Calculated properties

compound & space group & theory & result \\
\hline
MgSnSe₂ & P4/nmm & SOGGA & E_form -0.8 eV/atom \\
Pd2CuAl4 & R-3m & SevenNet-0 (machine-learned potential) & second-order elastic constant C44 14.47 GPa; Voigt-Reuss-Hill Poisson ratio ν_VRH 0.436; polycrystalline longitudinal sound velocity 5.075 km s⁻¹; polycrystalline shear wave velocity 1.714 km s⁻¹; Debye temperature derived from elastic moduli 233.3 K \\
FeB2 & Pmmn & rSCAN & mean density of states in a window of roughly ±0.2 eV centred on EF 0.252 states/eV per atom \\
Mn₃Fe₃Co₂Pd₂ & P4mm & PET-OMat-S (machine-learned potential) & arithmetic mean of the Voigt and Reuss shear moduli 53.66 GPa; isotropic Young's modulus in the Voigt–Reuss–Hill (VRH) scheme 145.2 GPa; second-order elastic constant C11 202.6 GPa; second-order elastic constant C12 119.8 GPa; second-order elastic constant C13 166.1 GPa; second-order elastic constant C33 219.8 GPa \\